First-principles data

1. low-density a-InGaZnO4 model with ρ = 5.53 g·cm⁻³, O atom (neighbours Ga at 1.84 Å (which has 3 O), Zn at 1.95 Å (4 O), In at 2.16 Å (6 O); 3.06 Å from the defect) at an O vacancy (charge 0; the missing O was bonded to 1 In, 2 Ga and 1 Zn; nearest metals Ga at 1.7 Å, Zn at 1.8 Å, In at 2.4 Å, Ga at 2.5 Å and Ga at 3.4 Å): LAK on r²SCAN geometries (remark: such values missed their lab check; a learned potential made the glass) C_Q (e²qQ/h) of ¹⁷O 4.12 MHz, electric-field-gradient (EFG) asymmetry η 0.82
2. a-InGaZnO (In:Ga:Zn = 3:1:2), O atom (bonded to 2 In, 1 Ga and 1 Zn; 2.73 Å from the defect) at interstitial H (charge +1; as a hydroxyl; nearest metals Zn at 2.3 Å, Ga at 2.4 Å, Zn at 2.7 Å, In at 2.8 Å and Ga at 2.9 Å): HSE06 on r²SCAN geometries (remark: such values missed their lab check; a learned potential made the glass) C_Q (e²qQ/h) of ¹⁷O 3.56 MHz
3. a-InGaZnO (In:Ga:Zn = 1:3:6), O atom (bonded to 1 In and 2 Zn; 2.55 Å from the defect) at interstitial H (charge -1; as H on metal; nearest metals Zn at 1.6 Å, Zn at 1.6 Å, In at 2.7 Å, Zn at 3.1 Å and Zn at 3.2 Å): HSE06 on r²SCAN geometries (remark: such values missed their lab check; a learned potential made the glass; usually not the lowest form at this charge; includes a lasting rearrangement of the glass) C_Q (e²qQ/h) of ¹⁷O 4.07 MHz
4. amorphous Ga-Zn oxide (Ga:Zn = 1:1), O atom (bonded to 4 Zn; 3.59 Å from the defect) at an O vacancy (charge 0; the missing O was bonded to 1 Ga and 2 Zn; nearest metals Ga at 1.4 Å, Zn at 1.6 Å, Zn at 2.2 Å, Ga at 3.1 Å and Ga at 3.5 Å): HSE06 on r²SCAN geometries (remark: such values missed their lab check; a learned potential made the glass) C_Q (e²qQ/h) of ¹⁷O -2.52 MHz
5. non-crystalline In-Zn oxide of metal composition In:Zn = 5:1, O atom (bonded to 2 In and 2 Zn at 1.98 to 2.18 Å), quenched sample no. 1, free of defects: DFT (r2SCAN) (remark: such values missed their lab check; a learned potential made the glass; the sign means little, as η is near 1) C_Q (e²qQ/h) of ¹⁷O 2.09 MHz, electric-field-gradient (EFG) asymmetry η 1
6. a-InGaZnO (In:Ga:Zn = 1:1:2), O atom (bonded to 2 In and 2 Zn; 2.81 Å from the defect) at interstitial H (charge +1; as a hydroxyl; nearest metals In at 2.5 Å, In at 2.6 Å, Zn at 2.7 Å, In at 2.8 Å and Zn at 2.8 Å): DFT (r2SCAN) (remark: such values missed their lab check; a learned potential made the glass) C_Q (e²qQ/h) of ¹⁷O -3.06 MHz, electric-field-gradient (EFG) asymmetry η 0.82